Computed values

* C21H16O2S [P1]: r²SCAN+rVV10 V/N 9.8 Å³/atom
* MgAlO(PO4) [P21/c]: r²SCAN shifted to the HSE06 gap photon energy at which the direct absorption coefficient reaches 1 μm⁻¹ 7.78 eV, computed absorption edge offset above Eg 0.81 eV, photon energy at which the direct absorption coefficient reaches 10 μm⁻¹ 8.72 eV, direct absorption coefficient at 589 nm 0.00 per μm, maximum theoretical PV efficiency for a 0.5-micrometer-thick absorber (direct absorption only) 0.0 %